| Crystal | Space group | System | Theory | IP [eV] |
|---|---|---|---|---|
| K$_2$TiF$_5$ | #62 | (101) face, terminated by 2 K over KF$_2$, from the bulk band edges | DFT-HSE06 | 3.53 |
| Cs$_3$NiF$_7$ | #127 | (210) face, terminated by Cs over CsF (out of CsNiF), F and 2 F, from the bulk band edges | DFT-HSE06 | 6.92 |
| In$_2$Se$_2$S | #109 | (101) face, terminated by a half-occupied layer of In over 3 Se, from the bulk band edges | r²SCAN+rVV10 | 5.50 |
| Ba$_3$Sb$_2$O | #55 | (110) face, terminated by Ba over Ba and Sb, from the bulk band edges | DFT-HSE06 | 2.83 |
| CaLa$_2$Se$_4$ | #122 | (100) face, terminated by a half-occupied layer of Se over La, 2 Se and 2 La, from the bulk band edges | DFT-HSE06 | 5.25 |
| Sr4SnSe5 | I4 | (130) surface, ending in Sr4SnSe5 over Sr4SnSe5, from the bulk band edges | DFT-HSE06 | 4.35 |
| KMnF4·H2O | C2/c | (10-1) surface, ending in H over HO, from the bulk band edges | r²SCAN+U | 6.29 |
| Mg5ZnO6 | C2/m | (111) surface, ending in Mg2O2 over MgZnO2, from the bulk band edges | DFT-r2SCAN | 5.23 |